Calculations on TaAg8Ge7Si8P24 (space group Cm) with HSE06 hybrid DFT yield a theoretical band gap of 0.4 eV.
With r2SCAN meta-GGA, we obtain for ordered Mg0.4Zn0.6 (space group R-3m) a theoretical band gap of 0.0 eV.
With r2SCAN meta-GGA, we obtain for BeGa2O4 (space group P21/m) a theoretical band gap of 3.5 eV.
With DD-r²SCANH with spin-orbit coupling, we obtain for Ba2HfO4 (space group Pbam) a theoretical band gap of 5.4 eV.
Calculations on Hg5In2Se8 (space group I-4m2) with HSE06 hybrid DFT yield a theoretical band gap of 0.8 eV.
With HSE06 with spin-orbit coupling, we obtain for BiInO4 (space group Cmmm) a theoretical band gap of 0.8 eV.
Calculations on Sr7Mn4O13 (space group P21/c) with HSE06 hybrid DFT yield a theoretical band gap of 3.6 eV.
Calculations on HfW (space group Cmmm) with r2SCAN meta-GGA yield a theoretical band gap of 0.0 eV.
Calculations on NiGa31Sb24As8 (space group Cm) with r²SCAN+rVV10 yield a theoretical band gap of 0.0 eV.
Calculations on Cs2RbSbCl6 (space group Fm-3m) with HSE06 hybrid DFT yield a theoretical band gap of 4.2 eV.
Calculations on ordered Hg0.5Cd0.5O (space group C2/m) with HSE06 hybrid DFT yield a theoretical band gap of 2.0 eV.
With HSE06 hybrid DFT, we obtain for PdSeO4 (space group C2/c) a theoretical band gap of 3.3 eV.